Compound & Space group & Case & Theory & Remark & Result \\
\hline
tetragonal YIr$_{2}$BeSi & I4mm & - & a learned potential, on a structure that the potential relaxed and DFT didn't & - & volume after relaxation with a machine-learning interatomic potential instead of DFT 15.37 A^3/atom; MLFF formation energy E$_{form}$ of the MLFF-optimised structure without DFT re-optimisation -0.926 eV/atom; MLIP energy above competing phases (MLIP-relaxed structure, no DFT relaxation) -14 meV atom⁻¹ \\
PdGe2 & Pa-3 & - & r2SCAN & - & width of the photon-energy interval showing hyperbolic behaviour 0.00 eV; minimum principal-axis plasma energy ħω_p,min 5.20 eV; polarization-dependent reflectance difference (633 nm) 0 points; ⟨ε$_{2}$^inter⟩ (λ = 800–2500 nm) 57.2 \\
trigonal CaCd$_{2}$Sb$_{2}$ & P-3m1 & - & r2SCAN, of the electrons alone, at long wavelengths & - & refractive index anisotropy (Δn) 0.151; refr. index 3.652 \\
orthorhombic RbSm$_{2}$CuSe$_{4}$ & Cmcm & - & PBEsol & 4f moments left out & magnetization M 0.00 μB/atom \\
C49 hafnium disilicide & Cmcm & - & r2SCAN & - & fraction of incident solar radiation absorbed by a flat surface 46 %; localised surface plasmon Q factor (−ε$_{1}$/ε$_{2}$) for 800 nm light 0.00; reflectance (800 nm) 52 %; luminous transmittance in daylight (10 nm film) 18 % \\
tetragonal BaZnSb$_{2}$ & I4/mmm & - & r2SCAN+rVV10, for the best-conducting or the mean polarisation & above a zero of ε1 at 1.68 eV that is too damped to count & lowest plasmon energy (best-conducting or mean polarization) 12.18 eV \\
trigonal CoGaCrS$_{4}$ & P3m1 & - & HSE06 & - & calculated minimum direct band gap 0.45 eV \\
ZnNi$_{2}$LiB$_{2}$ & Amm2 & - & r2SCAN & - & E$_{form}$ -0.16 eV/atom \\
Cs2LaLuS4 & P-3m1 & - & r2SCAN+rVV10 & - & volumetric mass density 4.94 g/cm³; energy relative to competing phases 28 meV atom⁻¹; cohesive energy (E$_{coh}$) 4.97 eV/atom \\
trigonal ZnScON & P3m1 & - & r2SCAN & - & magnetization M 0.00 μB/atom \\
hexagonal Li$_{4}$BaCu$_{3}$ & P-62m & - & r2SCAN & - & volumetric mass density 3.45 g/cm³; cohesive energy (E$_{coh}$) 2.38 eV/atom; DOS at E$_{F}$ 0.575 per eV per atom \\
rhombohedral potassium fluoroboratoberyllate (KBe$_{2}$(BO$_{3}$)F$_{2}$) & R-3c & - & r2SCAN+rVV10 & without LO-TO splitting & highest optical phonon frequency at Γ 1312 cm^-1 \\
TiVB4 & P6/mmm & - & phonons alone in r2SCAN, at 300 K & - & mean free path of conduction electrons at 300 K with the r2SCAN meta-GGA 12.2 nm \\
tetragonal LuBi$_{2}$O$_{4}$Cl & P4/mmm & - & r2SCAN, on the structure from HSE06 & - & electronic contribution to the dielectric constant (r2SCAN) 5.06 \\
SrAl4 & I4/mmm & compare: elements & PBEsol & - & volume calculated with the PBEsol functional 21.78 A^3/atom; E$_{form}$ at the PBEsol level -0.215 eV/atom \\
LaB3O6 & C2/c & - & r2SCAN+rVV10 & - & E$_{form}$ -3.02 eV/atom \\